Computed values

r²SCAN predicts that Pd3Ag4Au2 (C2/m) has an unscreened plasma frequency of 5.71 eV, an rms Fermi velocity ⟨v_F²⟩^(1/2) of 9.29 ×10⁵ m/s, a ρ0λ product of 14.5 ×10⁻¹⁶ Ω m², a minimum plasma energy ħω_p of 5.06 eV, a max. plasma freq. of 6.35 eV and a resistivity–mean free path product along the best axis of 11.8 ×10⁻¹⁶ Ω m².

r²SCAN predicts that Cu2AgAu8 (Cmmm) has an unscreened plasma frequency of 6.58 eV, an rms Fermi velocity ⟨v_F²⟩^(1/2) of 11.1 ×10⁵ m/s, a ρ0λ product of 13.0 ×10⁻¹⁶ Ω m², a minimum plasma energy ħω_p of 6.40 eV, a max. plasma freq. of 6.67 eV and a resistivity–mean free path product along the best axis of 12.2 ×10⁻¹⁶ Ω m².

r²SCAN gives Ga1 Ge2 Hf3 Ir3 (P6̄2m) an unscreened plasma frequency of 3.49 eV, an rms Fermi velocity ⟨v_F²⟩^(1/2) of 5.00 ×10⁵ m/s, a ρ0λ product of 20.8 ×10⁻¹⁶ Ω m², a minimum plasma energy ħω_p of 2.16 eV, a max. plasma freq. of 5.22 eV and a resistivity–mean free path product along the best axis of 9.53 ×10⁻¹⁶ Ω m².

r²SCAN gives Co2 Rh1 Zr5 (I4/mcm) an unscreened plasma frequency of 2.36 eV, an rms Fermi velocity ⟨v_F²⟩^(1/2) of 2.03 ×10⁵ m/s, a ρ0λ product of 19.4 ×10⁻¹⁶ Ω m², a minimum plasma energy ħω_p of 2.35 eV, a max. plasma freq. of 2.38 eV and a resistivity–mean free path product along the best axis of 18.8 ×10⁻¹⁶ Ω m².

r²SCAN predicts that Ni1 Ti4 Zn3 (P4/mmm) has an unscreened plasma frequency of 2.58 eV, an rms Fermi velocity ⟨v_F²⟩^(1/2) of 3.16 ×10⁵ m/s, a ρ0λ product of 24.5 ×10⁻¹⁶ Ω m², a minimum plasma energy ħω_p of 0.92 eV, a max. plasma freq. of 3.09 eV and a resistivity–mean free path product along the best axis of 17.3 ×10⁻¹⁶ Ω m².

r²SCAN+rVV10 gives Au1 Te2 Y6 (P6̄2m) an unscreened plasma frequency of 2.32 eV, an rms Fermi velocity ⟨v_F²⟩^(1/2) of 2.43 ×10⁵ m/s, a ρ0λ product of 24.6 ×10⁻¹⁶ Ω m², a minimum plasma energy ħω_p of 1.36 eV, a max. plasma freq. of 3.52 eV and a resistivity–mean free path product along the best axis of 11.0 ×10⁻¹⁶ Ω m².

r²SCAN+rVV10 predicts that Bi2 Se1 Te1 Y4 (P2/m) has an unscreened plasma frequency of 3.76 eV, an rms Fermi velocity ⟨v_F²⟩^(1/2) of 6.22 ×10⁵ m/s, a ρ0λ product of 22.8 ×10⁻¹⁶ Ω m², a minimum plasma energy ħω_p of 3.69 eV, a max. plasma freq. of 3.85 eV and a resistivity–mean free path product along the best axis of 21.8 ×10⁻¹⁶ Ω m².

r²SCAN gives Ca4 H10 Pu1 (R3̄m) an unscreened plasma frequency of 0.67 eV, an rms Fermi velocity ⟨v_F²⟩^(1/2) of 2.43 ×10⁵ m/s, a ρ0λ product of 272 ×10⁻¹⁶ Ω m², a minimum plasma energy ħω_p of 0.36 eV, a max. plasma freq. of 0.78 eV and a resistivity–mean free path product along the best axis of 207 ×10⁻¹⁶ Ω m².

r²SCAN gives NiSnGe (F-43m) an unscreened plasma frequency of 6.25 eV, an rms Fermi velocity ⟨v_F²⟩^(1/2) of 8.61 ×10⁵ m/s and a ρ0λ product of 11.4 ×10⁻¹⁶ Ω m².

r²SCAN gives Fe1 Ir3 Zn2 (Cmmm) an unscreened plasma frequency of 4.14 eV, an rms Fermi velocity ⟨v_F²⟩^(1/2) of 5.42 ×10⁵ m/s, a ρ0λ product of 16.5 ×10⁻¹⁶ Ω m², a minimum plasma energy ħω_p of 3.22 eV, a max. plasma freq. of 5.01 eV and a resistivity–mean free path product along the best axis of 11.7 ×10⁻¹⁶ Ω m².

r²SCAN gives Cr1 Pd4 Pt3 (Immm) an unscreened plasma frequency of 4.07 eV, an rms Fermi velocity ⟨v_F²⟩^(1/2) of 2.56 ×10⁵ m/s, a ρ0λ product of 9.01 ×10⁻¹⁶ Ω m², a minimum plasma energy ħω_p of 3.37 eV, a max. plasma freq. of 4.45 eV and a resistivity–mean free path product along the best axis of 7.80 ×10⁻¹⁶ Ω m².

r²SCAN gives Cr2CoIr (P4/mmm) an unscreened plasma frequency of 5.47 eV, an rms Fermi velocity ⟨v_F²⟩^(1/2) of 3.83 ×10⁵ m/s, a ρ0λ product of 6.96 ×10⁻¹⁶ Ω m², a minimum plasma energy ħω_p of 5.45 eV, a max. plasma freq. of 5.48 eV and a resistivity–mean free path product along the best axis of 6.90 ×10⁻¹⁶ Ω m².